| Compound | Space group | System | Method | Remark | Result |
|---|---|---|---|---|---|
| CrIr | P-6m2, #187 | (11-20) surface plane, 6.6-Å-thick slab | TM | - | E_vac − EF 4.65 eV |
| Mg3Zn3Se5O | R32, #155 | - | PBEsol+D3 | - | volume per atom 21.2 A^3/atom |
| CdZn2Se2Te | P3m1, #156 | (11-20) surface plane, 6.3-Å-thick slab | r2SCAN | - | ionization potential (IP) 5.79 eV |
| ordered Co5Mo0.5W0.5Si4 | I4/mmm, #139 | - | MACE-MPA-0 (machine-learned potential) | - | G_Hill 96.75 GPa; Young's modulus (Voigt–Reuss–Hill average) 257.9 GPa; highest zone-center phonon frequency of the computed cell 421.8 cm⁻¹; ΔH_mix relative to Co5WSi4 (P4/mmm) and Co5MoSi4 (P4/mmm) -2.136 meV per atom; νH 0.333; isotropic aggregate VP 6.817 km s⁻¹ |
| NiAuSn4 | P4/mmm | (101) surface, 7.4 Å film | r2SCAN | - | N(E) within ~0.2 eV of EF 0.400 states/eV per atom |
| DyAl | - | film with its surfaces parallel to the (110) planes, ~10 Å thick | PBEsol | - | net spin moment 2.37 μB/atom |
| Y3PtPd2In3 | P-62m | - | PBEsol | - | N(E) within ~0.2 eV of EF 0.746 states/eV per atom |
| SrAuAs | I41md | (110) surface, 12.4 Å film | PBEsol | - | E_surf 0.65 J m⁻² |
| A15 V3Co | - | Pt-on-Co substitution, sublattice concentration 1/8 | HSE06 | - | substitution energy E_sub -1.68 eV |
| Ti2Pd2Ag | - | film with its surfaces parallel to the (100) planes, thickness: approx. 15 Å, indexing: ordered cell, substitution: Cu for outermost Pd | r2SCAN | - | net spin moment 0.25 μB/atom |
| Ni2AuCu | I-4m2, #119 | (100) surface plane, 3.7-Å-thick slab | HSE06 | doubtful | net spin moment 0.49 μB/atom |
| Mn2SbVO6 | P21/c, #14 | (010) surface plane, 5.4-Å-thick slab | HSE06 | not the ground state | E_vac − E_CBM 3.69 eV |